Calculated properties

r²SCAN gives a Ga atom (bonded to 4 O; 2.51 Å from the defect) at interstitial H (charge -1; as H on metal; nearest metals Ga at 1.5 Å, Ga at 2.5 Å, Ga at 2.8 Å, Ga at 3.0 Å and Ga at 3.1 Å) in amorphous Ga-Zn oxide (Ga:Zn = 2:1) (remark: not checked against measurements; a learned potential made the glass; usually not the lowest form at this charge; without the cell's charged background, about 0.2 eV higher per unit of positive charge; with the core hole its sign may differ) an initial-state ΔBE(Ga 1s) vs. the Ga mean in the defect-free film of 0.15 eV and a Ga 1s BE shift (initial state only, same atom, defective minus pristine) of 0.06 eV.
r²SCAN predicts that a Ga atom (bonded to 4 O; 3.27 Å from the defect) at an O vacancy (charge 0; the missing O was bonded to 3 Ga; nearest metals Ga at 1.4 Å, Ga at 1.5 Å, Ga at 2.3 Å, Ga at 3.3 Å and Ga at 3.3 Å) in Ga₂O₃ in the amorphous phase (remark: not checked against measurements; a learned potential made the glass; with the core hole its sign may differ) has an initial-state ΔBE(Ga 1s) vs. the Ga mean in the defect-free film of 0.02 eV and a Ga 1s BE shift (initial state only, same atom, defective minus pristine) of -0.02 eV.
r²SCAN predicts that a Ga atom (bonded to 5 O; 2.44 Å from the defect) at an O vacancy (charge +2; the missing O was bonded to 1 In and 2 Ga; nearest metals In at 2.4 Å, Ga at 2.4 Å, Zn at 2.7 Å, Zn at 2.8 Å and Zn at 3.0 Å) in amorphous In-Ga-Zn oxide (In:Ga:Zn = 1:2:1) (remark: not checked against measurements; a learned potential made the glass; without the cell's charged background, about 0.2 eV higher per unit of positive charge; with the core hole its sign may differ) has an initial-state ΔBE(Ga 1s) vs. the Ga mean in the defect-free film of 0.40 eV and a Ga 1s BE shift (initial state only, same atom, defective minus pristine) of 0.30 eV.
r²SCAN predicts that a Ga atom (with a share of the trapped electrons; neighbours O at 1.85, 1.85 and 1.94 Å; nearest metal Ga at 2.46 Å; 1.43 Å from the defect) at an O vacancy with one H 2.2 Å away (charge -1; as H on metal; the missing O was bonded to 2 Ga and 2 Zn; the metals nearest to the vacant site are Ga at 1.4 Å, Ga at 1.6 Å, Zn at 2.1 Å, Zn at 2.6 Å and Zn at 2.7 Å) in amorphous Ga-Zn-O with Ga:Zn = 1:1 (remark: not checked against measurements; a learned potential made the glass; metals trap two of the electrons; without the cell's charged background, about 0.2 eV higher per unit of positive charge; with the core hole its sign may differ) has an initial-state ΔBE(Ga 1s) vs. the Ga mean in the defect-free film of -0.07 eV and a Ga 1s BE shift (initial state only, same atom, defective minus pristine) of -0.14 eV.
r²SCAN gives a Ga atom (bonded to 5 O; to 4 O without the defect; 2.97 Å from the defect) at an O vacancy with one H 3.6 Å away (charge -1; as H on metal; the missing O was bonded to 1 In and 2 Ga; the metals nearest to the vacant site are In at 1.5 Å, Ga at 1.7 Å, In at 2.5 Å, Ga at 3.0 Å and Ga at 3.3 Å) in amorphous In-Ga-O with In:Ga = 1:2 (remark: not checked against measurements; a learned potential made the glass; metals trap two of the electrons, and in HSE06 such forms are almost never as stable as charge +1; without the cell's charged background, about 0.2 eV higher per unit of positive charge; with the core hole its sign may differ) an initial-state ΔBE(Ga 1s) vs. the Ga mean in the defect-free film of -0.03 eV and a Ga 1s BE shift (initial state only, same atom, defective minus pristine) of -0.37 eV.
r²SCAN gives a Ga atom (bonded to 4 O; 3.10 Å from the defect) at interstitial H (charge +1; as a hydroxyl; nearest metals Ga at 2.5 Å, In at 2.7 Å, In at 2.9 Å, Zn at 3.1 Å and Ga at 3.1 Å) in a-InGaZnO (In:Ga:Zn = 2:3:1) (remark: not checked against measurements; a learned potential made the glass; without the cell's charged background, about 0.2 eV higher per unit of positive charge; with the core hole its sign may differ) an initial-state ΔBE(Ga 1s) vs. the Ga mean in the defect-free film of 0.22 eV and a Ga 1s BE shift (initial state only, same atom, defective minus pristine) of 0.20 eV.
r²SCAN predicts that a Ga atom (bonded to 4 O; 3.75 Å from the defect) at interstitial H (charge -1; as H on metal; nearest metals Ga at 1.6 Å, Ga at 2.9 Å, In at 3.4 Å, In at 3.4 Å and Ga at 3.5 Å) in amorphous In-Ga oxide (In:Ga = 1:5) (remark: not checked against measurements; a learned potential made the glass; usually not the lowest form at this charge; without the cell's charged background, about 0.2 eV higher per unit of positive charge; with the core hole its sign may differ) has an initial-state ΔBE(Ga 1s) vs. the Ga mean in the defect-free film of -0.41 eV and a Ga 1s BE shift (initial state only, same atom, defective minus pristine) of 0.03 eV.
r²SCAN gives a Ga atom (bonded to 5 O; 2.69 Å from the defect) at interstitial H (charge +1; as a hydroxyl; nearest metals In at 2.5 Å, Ga at 2.7 Å, In at 2.7 Å, In at 2.8 Å and Ga at 2.9 Å) in amorphous In-Ga-O with In:Ga = 1:1 (remark: not checked against measurements; a learned potential made the glass; without the cell's charged background, about 0.2 eV higher per unit of positive charge; with the core hole its sign may differ) an initial-state ΔBE(Ga 1s) vs. the Ga mean in the defect-free film of 0.18 eV and a Ga 1s BE shift (initial state only, same atom, defective minus pristine) of 0.31 eV.
r²SCAN predicts that a Ga atom (bonded to 5 O and 1 H; to 5 O without the defect; 1.73 Å from the defect) at interstitial H (charge -1; as H on metal; nearest metals Zn at 1.7 Å, Ga at 1.7 Å, Zn at 2.8 Å, Ga at 3.1 Å and Ga at 3.1 Å) in amorphous Ga-Zn-O with Ga:Zn = 5:1 (remark: not checked against measurements; a learned potential made the glass; usually not the lowest form at this charge; without the cell's charged background, about 0.2 eV higher per unit of positive charge; with the core hole its sign may differ) has an initial-state ΔBE(Ga 1s) vs. the Ga mean in the defect-free film of -0.38 eV and a Ga 1s BE shift (initial state only, same atom, defective minus pristine) of -0.42 eV.
r²SCAN predicts that a Ga atom (bonded to 4 O; to 5 O without the defect; 2.05 Å from the defect) at an O vacancy with one H 2.4 Å away (charge -1; as H on metal; the missing O was bonded to 2 Ga and 1 Zn; the metals nearest to the vacant site are Zn at 1.4 Å, Ga at 1.4 Å, Ga at 2.0 Å, Zn at 3.4 Å and Zn at 3.7 Å) in amorphous InGaZnO₄ quenched at 3 K/ps (remark: not checked against measurements; a learned potential made the glass; it may ionize in a larger cell; metals trap two of the electrons, and in HSE06 such forms are almost never as stable as charge +1; without the cell's charged background, about 0.2 eV higher per unit of positive charge; with the core hole its sign may differ) has an initial-state ΔBE(Ga 1s) vs. the Ga mean in the defect-free film of 0.45 eV and a Ga 1s BE shift (initial state only, same atom, defective minus pristine) of 0.51 eV.
r²SCAN gives a Ga atom (bonded to 4 O; 3.64 Å from the defect) at an O vacancy (charge 0; the missing O was bonded to 2 In, 1 Ga and 1 Zn; nearest metals In at 1.8 Å, Zn at 1.9 Å, In at 2.3 Å, Zn at 3.2 Å and Ga at 3.2 Å) in amorphous In-Ga-Zn oxide (In:Ga:Zn = 1:3:2) (remark: not checked against measurements; a learned potential made the glass; includes a lasting rearrangement of the glass; with the core hole its sign may differ) an initial-state ΔBE(Ga 1s) vs. the Ga mean in the defect-free film of -0.03 eV and a Ga 1s BE shift (initial state only, same atom, defective minus pristine) of -0.04 eV.